Calculations on Cs4Ag2Te3 (Cmcm, orthorhombic) with HSE06 yield a calculated direct band gap of 2.83 eV. Calculations on NaMnF5 (C2/c, monoclinic) with r2SCAN (remark: the magnetic order is undecided) yield a net magnetization of 0.00 μB/atom. Calculations on Mg2ScO2(BO3) (P2/m, monoclinic) with HSE06 yield a calculated direct band gap of 3.36 eV. Calculations on Hg2CdIn (C222, orthorhombic) with r2SCAN yield a ΔHf of 0.01 eV atom⁻¹. With r2SCAN, we obtain for Gd2OsGe (Amm2, orthorhombic) a bulk modulus of 91 GPa. Calculations on Lu2Ni2In (Cmmm, orthorhombic) with r2SCAN yield a V/N of 19.0 Å3/atom. With DD-r2SCANH with spin-orbit coupling, we obtain for Sr2Si(CN2)4 (I-4, tetragonal) a calculated band gap of 7.60 eV. With r2SCAN, we obtain for LiAlF4 (Cmcm, orthorhombic) a net magnetization of 0.00 μB/atom. As measured, Li2BeCl4 (phase not stated) has a formation enthalpy of -1320 kJ/mol (298 K). With PBE, we obtain for Li2BeCl4 (I-42m, tetragonal) a ΔHf of -1.71 eV atom⁻¹. Calculations on LuNi2Al3 (P6/mmm, hexagonal) with r2SCAN yield a rigidity modulus of 81 GPa and a modulus of elasticity of 201 GPa. Calculations on TiCuAs (P4/nmm, tetragonal) with r2SCAN yield a V/N of 14.4 Å3/atom. Calculations on LaTh2FeSb6 (C222) with r2SCAN yield a ΔHf of -0.82 eV atom⁻¹. Calculations on BaSrIr2Sn2 (P4/nmm, tetragonal) with r2SCAN yield a V/N of 27.3 Å3/atom. Calculations on AlPO3 (R-3, rhombohedral) with HSE06 yield a calculated direct band gap of 5.78 eV. Calculations on LaBiOSe2 (R-3m, rhombohedral) with r2SCAN+rVV10 yield a calculated density of 6.97 g/cm^3, an energy relative to competing phases of 19 meV/atom and an E_coh of 4.93 eV atom⁻¹. With r2SCAN, we obtain for BAsO3 (P1) a net magnetization of 0.00 μB/atom. With r2SCAN+U, we obtain for Tl2NiMnCl6 (P4/mbm, tetragonal) a V/N of 23.9 Å3/atom. With PBE, we obtain for Sc2NiSi (P2_1/m, monoclinic) a net magnetization of 0.00 μB/atom. Calculations on PbGe(AsO4)2 (C2/m) with r2SCAN yield a calculated direct band gap of 4.03 eV. With HSE06, we obtain for Sc2O2S (P6_3/mmc, hexagonal) a net magnetization of 0.00 μB/atom. With r2SCAN+U, we obtain for Cs3Co2O5 (P21/m) a V/N of 20.7 Å3/atom. Measurements on LiB3O5 (Pna21) find a band gap of 7.75 eV (298 K, direct). With r2SCAN+rVV10, we obtain for LBO (LiB3O5) a calculated band gap of 7.14 eV. Calculations on BeCN2 (I-4m2, tetragonal) with PBE yield a net magnetization of 0.00 μB/atom. Calculations on LiVN2 (R3m, rhombohedral) with r2SCAN yield a V/N of 8.8 Å3/atom.